DFT results

compound	space group	case	method	remark	result
CuSnO2	P4mm	sheet, 2 layers	PBE+D3(BJ)	-	average nearest-neighbor distance 2.025 Å; distance between the outermost atomic planes 5.893 Å; average spacing between adjacent layers 4.339 Å
In2PAs	P3m1	(11-20) surface, 6.4 Å film	PBE	-	average nearest-neighbor distance 2.581 Å; height difference between the highest and lowest nuclei in the film 4.857 Å; shortest interatomic contact 2.525 Å
AuPdZn2(110) surface	Fm-3m	6.6 Å film	PBE	-	average nearest-neighbor distance 2.666 Å; height difference between the highest and lowest nuclei in the film 4.576 Å; shortest interatomic contact 2.595 Å
SnSiO4	I41/amd	(110) surface, 4.6 Å film	PBE	-	average nearest-neighbor distance 1.750 Å; height difference between the highest and lowest nuclei in the film 4.343 Å; shortest interatomic contact 1.686 Å
α-PbO2-type GeO2(001) surface	Pbcn	4.8 Å film	PBEsol	-	average nearest-neighbor distance 1.749 Å; height difference between the highest and lowest nuclei in the film 4.185 Å; shortest interatomic contact 1.741 Å
Rb3BrI2(110) surface	P4/mmm	12.1 Å film	PBEsol	-	average nearest-neighbor distance 3.584 Å; height difference between the highest and lowest nuclei in the film 9.332 Å; shortest interatomic contact 3.434 Å
La3Y(0001) surface	P6_3/mmc	12.0 Å film	PBE	-	average nearest-neighbor distance 3.567 Å; height difference between the highest and lowest nuclei in the film 8.900 Å; shortest interatomic contact 3.564 Å
CdZnTe2(110) surface	I-42d	8.9 Å film	PBEsol	-	average nearest-neighbor distance 2.635 Å; height difference between the highest and lowest nuclei in the film 7.299 Å; shortest interatomic contact 2.570 Å
InS	C2/m	2D sheet, 2 layers	PBE+D3(BJ)	-	average nearest-neighbor distance 2.555 Å; distance between the outermost atomic planes 7.384 Å; average spacing between adjacent layers 4.342 Å
Nb2VSn(010) surface	Ama2	11.0 Å film	PBE	-	average nearest-neighbor distance 2.595 Å; height difference between the highest and lowest nuclei in the film 10.89 Å; shortest interatomic contact 2.369 Å
MnNiAs(110) surface	F-43m	8.0 Å film	PBE	-	average nearest-neighbor distance 2.397 Å; height difference between the highest and lowest nuclei in the film 5.981 Å; shortest interatomic contact 2.351 Å
ZnSiN2(11-20) surface	R-3m	5.7 Å film	PBE	-	average nearest-neighbor distance 1.842 Å; height difference between the highest and lowest nuclei in the film 4.635 Å; shortest interatomic contact 1.741 Å
Rh2Al9	-	(001)-cut slab, about 9 Å thick, with Ni for the outermost Al	PBEsol	-	average nearest-neighbor distance 2.370 Å; distance between the outermost atomic planes 6.738 Å; distance from a substituent to the closest unsubstituted atom of the slab 2.249 Å
hcp Ru(0001) surface	-	12.9 Å film	PBE	-	average nearest-neighbor distance 2.610 Å; height difference between the highest and lowest nuclei in the film 10.56 Å; shortest interatomic contact 2.585 Å
bcc Nb(110) surface	-	13.9 Å film	PBEsol	-	average nearest-neighbor distance 2.775 Å; height difference between the highest and lowest nuclei in the film 11.36 Å; shortest interatomic contact 2.757 Å
SnCl4	P2/c	-	PBE+D3(BJ)	doubtful	average nearest-neighbor distance 2.414 Å